- adatom-bearing Co(0001), added Co atom (originally bonded to 3 Co) carrying 1 Me2amd (Me2amd = N,N'-dimethylacetamidinate), surface unit cell of 1.31 nm²: r2SCAN+rVV10 (remark: a state may be metastable) net Bader charge on the Co atom 0.30 e, total ligand charge from Bader analysis -0.50 e, Co atom outward displacement -0.03 Å, length of the shortest bond between Co and a surface atom 2.20 Å, CN of Co to the surface (remaining bonds, excluding ligands) 4
- CoCl2(10-14) plus one CoCl2 unit, added Co atom (originally bonded to 4 Cl) carrying 2 py (py = pyridine), surface unit cell of 1.49 nm²: r2SCAN+rVV10 net Bader charge on the Co atom 1.23 e, total ligand charge from Bader analysis 0.19 e, Co atom outward displacement 1.19 Å, length of the shortest bond between Co and a surface atom 2.25 Å, CN of Co to the surface (remaining bonds, excluding ligands) 2